Computed values

polar orthorhombic Hf0.5Zr0.5O2 (space group 29) with a cation-site Ce fraction of 12.5%, stress-free, one quasi-random Hf14Zr14Ce4O64 cell, lowest unconstrained path found for polarization reversal in 32 formula units / HSE06 on r2SCAN+rVV10 geometries (remark: not checked against measurements; may be too low; the saddle is unconfirmed) / polarisation switching barrier 37.6 meV per formula unit
polar o-ZrO2 with 6.25% of the cations replaced by Y and 1.56% of the O sites left vacant as compensation, (111) film at 0% biaxial strain, one quasi-random Zr30Y2O63 cell, uniform polarization reversal with oxygen crossing the cation planes, through Pbcm / HSE06 on r2SCAN+rVV10 geometries (remark: not checked against measurements) / polarisation switching barrier 164.9 meV per formula unit
polar o-Hf0.5Zr0.5O2 with 3.12% of the cations replaced by Mg and 1.56% of the O sites left vacant as compensation, (111) film at +1% biaxial strain, one quasi-random Zr16Hf15MgO63 cell, uniform polarization reversal with oxygen crossing the cation planes, through Pbcm / r2SCAN+rVV10 (remark: not checked against measurements) / polarisation switching barrier 150.8 meV per formula unit / energy difference between the reversed and initial states at fixed dopant positions -0.1 meV per formula unit / spontaneous polarization Ps (half the switched charge along c) 67.7 μC/cm² / OOP spontaneous polarization 39.0 μC/cm²
polar orthorhombic Hf0.5Zr0.5O2 (space group 29) with a cation-site Ce fraction of 6.25%, (001) film at 0% biaxial strain, one quasi-random Hf15Zr15Ce2O64 cell, uniform polarization reversal through the tetragonal structure / DFT (r2SCAN) (remark: not checked against measurements) / polarisation switching barrier 53.8 meV per formula unit / energy difference between the reversed and initial states at fixed dopant positions 2.9 meV per formula unit / spontaneous polarization Ps (half the switched charge along c) 49.2 μC/cm²
polar orthorhombic (Pca21) ZrO2 with Ta on 3.12% of the cation sites and N on 1.56% of the anion sites, stress-free, one quasi-random Zr31TaO63N cell, lowest unconstrained path found for polarization reversal in 32 formula units / DFT (r2SCAN) (remark: not checked against measurements; its saddle is one of uniform reversal) / polarisation switching barrier 40.2 meV per formula unit
w-AlN:Sc with Sc at 50% of cation sites, (0001) film at -1% biaxial strain, one quasi-random Al24Sc24N48 cell, lowest unconstrained path found for polarization reversal in 48 formula units / HSE06 on r2SCAN+rVV10 geometries (remark: not checked against measurements) / polarisation switching barrier 47.3 meV per formula unit
polar orthorhombic (Pca21) ZrO2 with Ge on 3.12% of the cation sites and uncompensated vacancies on 3.12% of the O sites, stress-free, one quasi-random Zr31GeO62 cell, uniform polarization reversal with oxygen crossing the cation planes, through Pbcm / DFT (r2SCAN) (remark: not checked against measurements) / polarisation switching barrier 134.4 meV per formula unit / energy difference between the reversed and initial states at fixed dopant positions 24.9 meV per formula unit / spontaneous polarization Ps (half the switched charge along c) 70.1 μC/cm²
polar o-HfO2 with 3.12% of the cations replaced by Ba and 1.56% of the O sites left vacant as compensation, (111) film at +2% biaxial strain, one quasi-random Hf31BaO63 cell, uniform polarization reversal with oxygen crossing the cation planes, through Pbcm / DFT-PBEsol (remark: not checked against measurements) / polarisation switching barrier 166.8 meV per formula unit / energy difference between the reversed and initial states at fixed dopant positions 1.6 meV per formula unit / spontaneous polarization Ps (half the switched charge along c) 68.7 μC/cm²
polar o-ZrO2 with 6.25% of the cations replaced by Sc and 1.56% of the O sites left vacant as compensation, (111) film at +1% biaxial strain, one quasi-random Zr30Sc2O63 cell, lowest unconstrained path found for polarization reversal in 32 formula units / r2SCAN+rVV10 (remark: not checked against measurements) / polarisation switching barrier 26.1 meV per formula unit
polar o-HfO2 with 3.12% of the cations replaced by Sr and 1.56% of the O sites left vacant as compensation, (111) film at -1% biaxial strain, one quasi-random Hf31SrO63 cell, uniform polarization reversal through the tetragonal structure / DFT (LDA) (remark: not checked against measurements; the tetragonal structure is distorted) / polarisation switching barrier 78.7 meV per formula unit / energy difference between the reversed and initial states at fixed dopant positions 33.8 meV per formula unit / spontaneous polarization Ps (half the switched charge along c) 53.8 μC/cm²
polar orthorhombic (Pca21) Hf0.5Zr0.5O2, (111) film at +1% biaxial strain, one quasi-random Hf16Zr16O64 cell, uniform polarization reversal with oxygen crossing the cation planes, through Pbcm / DFT (r2SCAN) (remark: not checked against measurements) / polarisation switching barrier 171.0 meV per formula unit / spontaneous polarization Ps (half the switched charge along c) 70.2 μC/cm²
polar orthorhombic (Pca21) ZrO2 with Al on 6.25% of the cation sites and F on 3.12% of the anion sites, stress-free, one quasi-random Zr30Al2O62F2 cell, uniform polarization reversal through the tetragonal structure / r2SCAN+rVV10 (remark: not checked against measurements) / polarisation switching barrier 42.5 meV per formula unit / energy difference between the reversed and initial states at fixed dopant positions 26.5 meV per formula unit / spontaneous polarization Ps (half the switched charge along c) 44.3 μC/cm²
w-Al0.75Sc0.25N:La with La at 8.33% of cation sites, (0001) film at +3% biaxial strain, one quasi-random Al32Sc12La4N48 cell, lowest unconstrained path found for polarization reversal in 48 formula units / DFT (r2SCAN) (remark: not checked against measurements) / polarisation switching barrier 46.2 meV per formula unit
(Zn, Ta)-codoped w-GaN with Zn on 33.3% and Ta on 16.7% of cation sites, stress-free, one quasi-random Ga24Zn16Ta8N48 cell, lowest unconstrained path found for polarization reversal in 48 formula units / r2SCAN+rVV10 (remark: not checked against measurements) / polarisation switching barrier 57.8 meV per formula unit
HfO2 (polar orthorhombic, Pca2_1) with Y on 6.25% of cation sites and O-site vacancies of which 1.56% of O sites are compensating and 3.12% uncompensated, stress-free, one quasi-random Hf30Y2O61 cell, uniform polarization reversal through the tetragonal structure / HSE06 on r2SCAN+rVV10 geometries (remark: not checked against measurements; an electronic state is unsure) / polarisation switching barrier 68.6 meV per formula unit
wurtzite GaN with B on 2.08% of the cation sites, stress-free, one quasi-random Ga47BN48 cell, lowest unconstrained path found for polarization reversal in 48 formula units / DFT-PBEsol (remark: not checked against measurements) / polarisation switching barrier 112.9 meV per formula unit
polar orthorhombic ZrO2 (space group 29) with a cation-site Ce fraction of 6.25%, (111) film at -1% biaxial strain, one quasi-random Zr30Ce2O64 cell, uniform polarization reversal with the polar and spacer layers swapping roles / r2SCAN+rVV10 (remark: not checked against measurements) / polarisation switching barrier 29.9 meV per formula unit / energy difference between the reversed and initial states at fixed dopant positions 0.0 meV per formula unit / spontaneous polarization Ps (half the switched charge along c) 52.5 μC/cm² / OOP spontaneous polarization 31.0 μC/cm²
(Zn, Si)-codoped w-AlN with Zn on 25% and Si on 25% of cation sites, stress-free, one quasi-random Al24Zn12Si12N48 cell, lowest unconstrained path found for polarization reversal in 48 formula units / DFT-PBEsol (remark: not checked against measurements) / polarisation switching barrier 98.1 meV per formula unit
polar o-ZrO2 with 12.5% of the cations replaced by Cr and 3.12% of the O sites left vacant as compensation, stress-free, one quasi-random Zr28Cr4O62 cell, uniform polarization reversal with the polar and spacer layers swapping roles / HSE06 on r2SCAN+rVV10 geometries (remark: not checked against measurements) / polarisation switching barrier 75.3 meV per formula unit
HfO2 (polar orthorhombic, Pca2_1) with Sc on 6.25% of cation sites and O-site vacancies of which 1.56% of O sites are compensating and 1.56% uncompensated, stress-free, one quasi-random Hf30Sc2O62 cell, uniform polarization reversal with the polar and spacer layers swapping roles / DFT (r2SCAN) (remark: not checked against measurements; another path to the same state is lower) / polarisation switching barrier 81.5 meV per formula unit
polar o-ZrO2 with 3.12% of the cations replaced by Ba and 1.56% of the O sites left vacant as compensation, stress-free, one quasi-random Zr31BaO63 cell, uniform polarization reversal with the polar and spacer layers swapping roles / DFT-PBEsol (remark: not checked against measurements) / polarisation switching barrier 48.7 meV per formula unit / energy difference between the reversed and initial states at fixed dopant positions 26.4 meV per formula unit / spontaneous polarization Ps (half the switched charge along c) 48.9 μC/cm²
Sc- and Ta-codoped o-ZrO2 (Pca2₁), Sc at 12.5% and Ta at 12.5% of the cation sublattice, stress-free, one quasi-random Zr24Sc4Ta4O64 cell, uniform polarization reversal with oxygen crossing the cation planes, through Pbcm / DFT-PBEsol (remark: not checked against measurements) / polarisation switching barrier 129.7 meV per formula unit / energy difference between the reversed and initial states at fixed dopant positions 0.5 meV per formula unit / spontaneous polarization Ps (half the switched charge along c) 67.0 μC/cm²
polar orthorhombic Hf0.5Zr0.5O2 (space group 29) with a cation-site Ti fraction of 12.5%, stress-free, one quasi-random Hf14Zr14Ti4O64 cell, uniform polarization reversal with oxygen crossing the cation planes, through Pbcm / DFT (LDA) (remark: not checked against measurements) / polarisation switching barrier 115.9 meV per formula unit / energy difference between the reversed and initial states at fixed dopant positions 0.3 meV per formula unit / spontaneous polarization Ps (half the switched charge along c) 67.3 μC/cm²
Pca2_1 Hf0.5Zr0.5O2:(Gd,Si) with 12.5% Gd and 6.25% Si on the cation sublattice and 3.12% charge-compensating V_O on the O sublattice, stress-free, one quasi-random Hf13Zr13Gd4Si2O62 cell, lowest unconstrained path found for polarization reversal in 32 formula units / r2SCAN+rVV10 (remark: not checked against measurements; a more distorted form of the stress-free polar phase is lower) / polarisation switching barrier 84.5 meV per formula unit
(Ca, Hf)-codoped w-Al0.67Sc0.33N with Ca on 2.08% and Hf on 2.08% of cation sites, stress-free, one quasi-random Al30Sc16HfCaN48 cell, lowest unconstrained path found for polarization reversal in 48 formula units / DFT (r2SCAN) (remark: not checked against measurements; its saddle is one of uniform reversal) / polarisation switching barrier 79.1 meV per formula unit
polar orthorhombic ZrO2 (space group 29) with a cation-site Ge fraction of 6.25%, (001) film at -1% biaxial strain, one quasi-random Zr30Ge2O64 cell, lowest unconstrained path found for polarization reversal in 32 formula units / DFT (LDA) (remark: not checked against measurements; the path passes a structure below both polar states) / polarisation switching barrier 6.3 meV per formula unit
wurtzite AlN with Zn on 8.33% of the cation sites and Si on 8.33% of the cation sites, (0001) film at -3% biaxial strain, one quasi-random Al40Zn4Si4N48 cell, uniform polarization reversal through the layered hexagonal structure / DFT (r2SCAN) (remark: not checked against measurements) / polarisation switching barrier 685.3 meV per formula unit / energy difference between the reversed and initial states at fixed dopant positions 0.9 meV per formula unit / spontaneous polarization Ps (half the switched charge along c) 150.6 μC/cm²
w-Al0.67Sc0.33N:B with B at 16.7% of cation sites, (0001) film at -3% biaxial strain, one quasi-random Al24Sc16B8N48 cell, lowest unconstrained path found for polarization reversal in 48 formula units / DFT (r2SCAN) (remark: not checked against measurements; the path passes a structure below both polar states) / polarisation switching barrier 18.0 meV per formula unit
polar o-HfO2 with 3.12% of the cations replaced by Ca and 1.56% of the O sites left vacant as compensation, (111) film at +1% biaxial strain, one quasi-random Hf31CaO63 cell, lowest unconstrained path found for polarization reversal in 32 formula units / DFT (LDA) (remark: not checked against measurements) / polarisation switching barrier 45.4 meV per formula unit
(Zn, Ti)-codoped w-AlN with Zn on 25% and Ti on 25% of cation sites, stress-free, one quasi-random Al24Zn12Ti12N48 cell, uniform polarization reversal through the layered hexagonal structure / HSE06 on r2SCAN+rVV10 geometries (remark: not checked against measurements) / polarisation switching barrier 118.8 meV per formula unit
wurtzite Al0.67Sc0.33N with La on 8.33% of the cation sites, stress-free, one quasi-random Al28Sc16La4N48 cell, uniform polarization reversal through the layered hexagonal structure / DFT (LDA) (remark: not checked against measurements) / polarisation switching barrier 111.3 meV per formula unit / energy difference between the reversed and initial states at fixed dopant positions 12.2 meV per formula unit / spontaneous polarization Ps (half the switched charge along c) 103.3 μC/cm²
Pca2_1 Hf0.5Zr0.5O2:(Al,Ce) with 6.25% Al and 3.12% Ce on the cation sublattice and 1.56% charge-compensating V_O on the O sublattice, stress-free, one quasi-random Zr15Hf14Al2CeO63 cell, uniform polarization reversal through the tetragonal structure / HSE06 on r2SCAN+rVV10 geometries (remark: not checked against measurements; the tetragonal structure is distorted) / polarisation switching barrier 26.9 meV per formula unit